Calculated properties

the gas-phase dissociative electron attachment e⁻ + SeCl(OtBu) → SeCl⁻ + OtBu was studied in ωB97M-V//ωB97X-D3(BJ) (remark: not checked against measurements), where its thermodynamic threshold (T = 0 K) equals -0.03 eV.
Cl⁺ fragment ion production via e⁻ + OsOCl4 → OsOCl3 + Cl⁺ + 2e⁻ in the gas phase was studied in CCSD(T)//ωB97X-D3(BJ) (remark: not checked against measurements; some of this molecule's thresholds have a large triples correction), where its thermodynamic threshold (T = 0 K) equals 15.27 eV.